* LiAgGa2Te4 (I-4): DD-RSH-CAM computed energy gap 2.14 eV
* CaTe (F-43m), at 1.5 GPa: DFT-r2SCAN crystal density 3.301 g/cm³, average nearest-neighbor distance 3.014 Å, shortest interatomic distance involving Ca 3.014 Å [experiment: CaTe (B1, Fm-3m) at ambient pressure: density = 4.33 g/cm³]
* NbV₃C₄ (Pm3̄m, #221): DFT-HSE06 formation enthalpy -0.51 eV/atom
* Rh₂In₃ (P3̄m1, #164), ε_[0001] = -1.6%, uniaxial: DFT-r2SCAN min. optical phonon freq. at Γ (imag. as negative) 103.8 cm⁻¹